Simulation summary

compound & symmetry & method & result \\
\hline
Sr2Mg2Pd2SnGe3 & C2 & r2SCAN meta-GGA & average distance d$_{avg}$ from Ge to the 5 nearest atoms 2.634 Å; average distance d$_{avg}$ from Sn to the 5 nearest atoms 2.771 Å \\
MgLaAgSiGe & C222$_{1}$ & r2SCAN meta-GGA & average distance d$_{avg}$ from Ge to the 5 nearest atoms 2.657 Å \\
Ca2Pd2Ru2SiGe3 & C2 & r2SCAN meta-GGA & average distance d$_{avg}$ from Ge to the 5 nearest atoms 2.494 Å; average distance d$_{avg}$ from Si to the 5 nearest atoms 2.425 Å \\